According to GGA-PBEsol, HfVAl6 in P4/mmm has a resistivity at 300 K of 20 μΩ cm. At the LDA+U level, AgPdHf2 in P4/mmm (remark: doubtful) shows a density of states within about 0.2 eV of the Fermi level of 1.023 states/eV per atom and a mean Fermi velocity of 3.379 10⁵ m/s. At the r²SCAN level, GaIn3TeSeS2 in Pm shows a static dielectric constant of 16. According to HSE, Zn2Zr6P in P-62m has a volume of 20 Å³ per atom.